crystal, space group, case, method, strain normal to the (0001) plane [%]
rhombohedral NbTaLi2O6, "R-3, rhombohedral", "(0001) biaxial strain, ε = -1%", PBE, 0.716